GGA-PBEsol predicts that tetragonal YSc2AlN4 (No. 119) (under biaxial strain of -0.75% in the (001) plane) has a strain perpendicular to the (001) plane of 0.426 %.
GGA-PBE gives Hf2ZrTiO8 (P-42m) (-3% biaxial strain in the (001) plane) a strain perpendicular to the (001) plane of 2.824 %.
LDA gives tetragonal CuZnO2 (No. 115) (under biaxial strain of +1% in the (001) plane) a strain perpendicular to the (001) plane of -1.802 %.
GGA-PBE predicts that L10 NiZn (No. 123) (under biaxial strain of +2% in the (001) plane) has a strain perpendicular to the (001) plane of -3.288 %.
r²SCAN+rVV10 gives tetragonal ordered Sn0.5Ge0.5O (No. 129) (under biaxial strain of -1.5% in the (001) plane) a strain perpendicular to the (001) plane of 0.845 %.
GGA-PBEsol gives HfCoNiSi2 (I-4m2) (-2.4% biaxial strain in the (001) plane) a strain perpendicular to the (001) plane of 2.386 %.
r²SCAN predicts that tetragonal Cs2SnBrClI4 (No. 107) (under biaxial strain of +1.5% in the (001) plane) has a strain perpendicular to the (001) plane of -1.511 %.
GGA-PBE gives tetragonal CuO (No. 131) (under biaxial strain of -1.5% in the (001) plane) (remark: doubtful) a strain perpendicular to the (001) plane of 1.094 %.
GGA-PBEsol predicts that tetragonal CsKY2Cd2N4 (No. 121) (under biaxial strain of -1.6% in the (001) plane) has a strain perpendicular to the (001) plane of 0.627 %.
GGA-PBEsol gives t-HfO2 (under biaxial strain of -2.4% in the (001) plane) a strain perpendicular to the (001) plane of 1.223 %.
GGA-PBE gives T′-Pr2CuO4 (under biaxial strain of +2.4% in the (001) plane) a strain perpendicular to the (001) plane of -1.187 %.
GGA-PBE predicts that HfNbO4 (P-4m2) (-1% biaxial strain in the (001) plane) has a strain perpendicular to the (001) plane of 0.494 %.
rVV10 predicts that tetragonal ordered MnS0.5Se0.5 (No. 99) (under biaxial strain of +1% in the (001) plane) has a strain perpendicular to the (001) plane of -1.052 %.
GGA-PBEsol predicts that monoclinic Na3Cu5O4 (No. 8) (under biaxial strain of -0.8% in the (001) plane) (remark: doubtful) has a strain perpendicular to the (001) plane of 1.036 %.
r²SCAN predicts that tetragonal PbSi4Ge5 (No. 119) (under biaxial strain of +1% in the (001) plane) has a strain perpendicular to the (001) plane of -0.749 %.
GGA-PBE predicts that Ba3Zr2S7 (I4/mmm) (-2.4% biaxial strain in the (001) plane) has a strain perpendicular to the (001) plane of 1.446 %.
GGA-PBEsol gives tetragonal AgO (No. 131) (under biaxial strain of +1.5% in the (001) plane) a strain perpendicular to the (001) plane of -1.531 %.
GGA-PBE predicts that Pb3ZrTi2O9 (P4mm) (+0.75% biaxial strain in the (001) plane) has a strain perpendicular to the (001) plane of -2.343 %.
GGA-PBEsol predicts that tetragonal IrMn (No. 123) (under biaxial strain of +2.4% in the (001) plane) has a strain perpendicular to the (001) plane of -1.920 %.
GGA-PBE predicts that tetragonal perovskite SrHfO3 (under biaxial strain of +1.5% in the (001) plane) has a strain perpendicular to the (001) plane of -0.711 %.
GGA-PBE gives tetragonal B2AsSb (No. 115) (under biaxial strain of +1% in the (001) plane) a strain perpendicular to the (001) plane of -0.530 %.
GGA-PBEsol gives tetragonal NaLaTi2O6 (No. 121) (under biaxial strain of +2.4% in the (001) plane) a strain perpendicular to the (001) plane of -1.523 %.
GGA-PBE gives FeGa3 (P42/mnm) (+1.5% biaxial strain in the (001) plane) a strain perpendicular to the (001) plane of -1.508 %.
GGA-PBE predicts that Na3NbO8 (I-42m) (-1% biaxial strain in the (001) plane) has a strain perpendicular to the (001) plane of 1.210 %.